First-principles data

According to r²SCAN molecular dynamics, one impact of a neutral 25 eV Ar atom on β-Si3N4 (0001) face with 6.0 NH2/nm² plus 6.0 NH/nm², after 4.0/nm² of the NH2 were swapped for Cl (along the normal, aimed 0.1 Å from the highest Si atom, closest distance of the line 0.53 Å to H 0.8 Å above the top and 0.93 Å to N at the top, with the slab at 0 K, depths taken from the host's highest atom, positive beneath, negative above) (remark: the total energy wasn't well conserved; one trajectory, not a mean) has a potential energy change at 187 fs of 6.87 eV and a potential energy change at 227.6 fs of 6.72 eV.
At the r²SCAN molecular dynamics level, one impact of a neutral 50 eV Ar atom on fluorinated monoclinic HfO2(-111) surface with 18.3 F atoms per nm² (incidence angle 75° to the normal, impact parameters 1.62 Å (F, 0.6 Å above the top) and 1.93 Å (F, 1.8 Å above the top), 0 K, depth zero at the highest host atom, positive inward, negative outward) (remark: one trajectory, not a mean) shows a potential energy change at 154.1 fs of 6.30 eV and a potential energy change at 237.7 fs of 6.15 eV.